Simulation summary

Compound; Space group; System; Theory; Remark; Result
TiSi; #62; vacancies created by randomly removing Si atoms, 6.2 defects per 100 lattice sites, i.e. 12% of the Si sublattice; PBEsol; -; "typical nearest-neighbour Si–Si separation 2.37 Å; typical shortest Si–Ti distance for each Si atom 2.53 Å; typical nearest-neighbour Ti–Ti separation 3.12 Å"
ZrN; #225; Si randomly substituted for Zr, 12.0 defects per 100 lattice sites, i.e. 24% of the Zr sublattice; PBEsol; the lattice partly rebuilt itself on relaxing; "typical nearest-neighbour Si–Si separation 2.88 Å; typical shortest Si–Zr distance for each Si atom 2.88 Å; typical shortest Si–N distance for each Si atom 1.78 Å; typical nearest-neighbour Zr–Zr separation 3.09 Å; typical shortest Zr–N distance for each Zr atom 2.22 Å; typical nearest-neighbour N–N separation 2.75 Å"
IrSi; Pnma; randomly placed Ir atoms on Si sites, 3.0 per 100 lattice sites, or 6% of the Si sites; PBEsol; a cell changed shape, which a film might not allow; "typical nearest-neighbour Si–Si separation 2.71 Å; typical shortest Si–Ir distance for each Si atom 2.39 Å; typical nearest-neighbour Ir–Ir separation 2.78 Å"
W5Si3; #140; atomic site-swapping disorder, degree of long-range order η = 0.76, 1 for perfect order, 0 for a random alloy; PBEsol; -; "typical nearest-neighbour Si–Si separation 2.52 Å; typical shortest Si–W distance for each Si atom 2.51 Å; typical nearest-neighbour W–W separation 2.66 Å"
Ni3Si; #221; vacancies created by randomly removing Ni atoms, 5.8 defects per 100 lattice sites, i.e. 8% of the Ni sublattice; PBEsol; -; "typical nearest-neighbour Si–Si separation 3.39 Å; typical shortest Si–Ni distance for each Si atom 2.38 Å; typical nearest-neighbour Ni–Ni separation 2.41 Å"
ScSi; #63; vacancies created by randomly removing Si atoms, 6.2 defects per 100 lattice sites, i.e. 12% of the Si sublattice; PBEsol; -; "typical nearest-neighbour Si–Si separation 2.42 Å; typical shortest Si–Sc distance for each Si atom 2.72 Å; typical nearest-neighbour Sc–Sc separation 3.28 Å"
Ni2Si; #62; Si randomly substituted for Ni, 12.0 defects per 100 lattice sites, i.e. 18% of the Ni sublattice; PBEsol; "many defects may have changed form on relaxing; a cell changed shape, which a film might not allow"; "typical nearest-neighbour Si–Si separation 2.51 Å; typical shortest Si–Ni distance for each Si atom 2.30 Å; typical nearest-neighbour Ni–Ni separation 2.50 Å"
TaC; #225; Si randomly substituted for Ta, 5.8 defects per 100 lattice sites, i.e. 12% of the Ta sublattice; PBEsol; -; "typical nearest-neighbour Si–Si separation 2.99 Å; typical shortest Si–Ta distance for each Si atom 3.09 Å; typical shortest Si–C distance for each Si atom 2.04 Å; typical nearest-neighbour Ta–Ta separation 3.09 Å; typical shortest Ta–C distance for each Ta atom 2.19 Å; typical nearest-neighbour C–C separation 3.00 Å"
Ir; #225; Si randomly substituted for Ir, N_defects/N_sites = 5.8/100; PBEsol; -; "typical nearest-neighbour Si–Si separation 3.50 Å; typical shortest Si–Ir distance for each Si atom 2.60 Å; typical nearest-neighbour Ir–Ir separation 2.68 Å"
Pd2Si; #189; Pd randomly substituted for Si, 5.8 defects per 100 lattice sites, i.e. 17% of the Si sublattice; PBEsol; many defects may have changed form on relaxing; "typical nearest-neighbour Si–Si separation 3.48 Å; typical shortest Si–Pd distance for each Si atom 2.37 Å; typical nearest-neighbour Pd–Pd separation 2.71 Å"